DFT results

When a Li_i center in tantalum disilicide [P6_222] is calculated with optB86b-vdW on r²SCAN geometries (remark: not checked against measurements), the impurity formation energy of Li with μ_Li = E_bulk(Li) is 2.59 eV.

When anatase TiO2 with 1 In for Ti and 1 Cl for O in 8 formula units (lowest arrangement found, stress-free, space group P1, the ideal anatase cell's axes a ≤ b) is calculated with r²SCAN+rVV10 (remark: not checked against measurements; functionals give different forms of the anatase cell; functionals disagree on how polar it is; includes local shifts around the defects), the average polar shift of Ti in the a direction is 0.013 Å, the average b-axis polar displacement of titanium atoms is 0.170 Å, the site-averaged Ti polar displacement δ_c is 0.035 Å and the formal-charge ionic polarization is 16.6 μC/cm2.

When Cl substituting for Mo at the coincidence interface of tetragonal MoSi2(110) with N-terminated wurtzite AlN(000-1) (one solute per 0.71 nm² of interface, lattice-matched at 4:9 surface cells with a 0.1° twist, mismatch strain of -2.8% and -3.1% taken up by AlN) is calculated with DFT-PBEsol (remark: not checked against measurements; an idealized interface, with no sites tried inside the AlN), the segregation energy at the most stable site, relative to a substitutional site in bulk MoSi2 (negative = favorable segregation) is -3.90 eV.

We ran r²SCAN+rVV10 on atomic H adsorbed on Ru(0001), with a full layer of H in fcc hollows (adsorbate density 0.99 nm^-2) (remark: not checked against measurements) and found that its E_slab+ads − E_slab − E_ads,free is -2.10 eV and its binding energy relative to ½ H2 (negative = more stable than ½ H2) is 0.24 eV.